Simulation summary

| crystal | space group | functional | remark | net magnetic moment μ [μB per atom] |
|---|---|---|---|---|
| ScMnO3 | R3m | r²SCAN | the magnetic order is undecided | 0.00 |
| Ti2GeTc3O12 | I41md | r2SCAN+U | - | 0.00 |
| SrNi4Si | P3 | r²SCAN | the magnetic order is undecided | 0.23 |
| Ti2Zr2Fe3Li2Na3O15 | P321 | HSE | - | 0.00 |
| Ra2SiO4 | C2/c | r²SCAN | - | 0.00 |
| HfFeNS2 | C2/m | r2SCAN+rVV10 | - | 0.00 |
| CaPtOF2 | P21/c | r²SCAN | - | 0.00 |
| WPtSe4 | P312 | r2SCAN+rVV10 | - | 0.00 |
| TcOsSb4 | P2/m | r²SCAN | - | 0.17 |
| Al5Fe4 | I4/mmm | r²SCAN | - | 0.94 |
| AgTmKO2 | Pc | r²SCAN | 4f moments left out | 0.00 |
| Mn2CrBa2P2O2 | I-4m2 | r²SCAN | - | 0.58 |
| CuTaLaSi | P-1 | r²SCAN | - | 0.00 |
| KFePdF6 | I4/mmm | r2SCAN+U | - | 0.00 |
| Bi2Ca3O | Cmcm | r2SCAN+rVV10 | - | 0.00 |
| Ti3GaO6 | P1 | r2SCAN+U | - | 0.00 |
| Ti3YN5 | Cm | r²SCAN | - | 0.00 |
| YPtTiTe5 | Pmmn | r2SCAN+rVV10 | - | 0.00 |
| RuGa2O5 | P2/m | r²SCAN | - | 0.00 |
| AlCdGeAs3 | C2 | r2SCAN+rVV10 | - | 0.00 |
| V2MgSe4 | C2/c | HSE06+D3 | the magnetic order is undecided | 0.57 |
| BaTi2O4 | Immm | r2SCAN+U | - | 0.00 |
| Si2CO6 | R-3 | r²SCAN | - | 0.00 |
| Au5AgSe3 | P-3m1 | r2SCAN+rVV10 | - | 0.00 |
| GaSe | Pnnm | vdW-DF-cx | - | 0.00 |
| AlGa4Cu3V12N4 | R3 | GGA-PBEsol | - | 0.00 |
| ScMg3TiSb4 | P21/m | r2SCAN+rVV10 | - | 0.00 |
| Hf3GeC2 | R-3m | r²SCAN | - | 0.00 |
| IrSiO4 | P21 | r²SCAN | - | 0.02 |
| Mg2Ta2O5 | P-3m1 | r²SCAN | - | 0.00 |
| Sn2Ga2Ti | Immm | r²SCAN | - | 0.00 |
| Fe2CuO2F4 | P42nm | r2SCAN+U | - | 0.11 |